Simulation summary

We ran PBEsol+DMFT on tetragonal CaPd3B (space group P4mm) and found that its largest local d moment surviving at long times in the paramagnet is 0.016 Bohr magnetons, its largest unscreened (instantaneous) d-shell local moment is 0.693 Bohr magnetons and its quasiparticle mass renormalization is 1.007.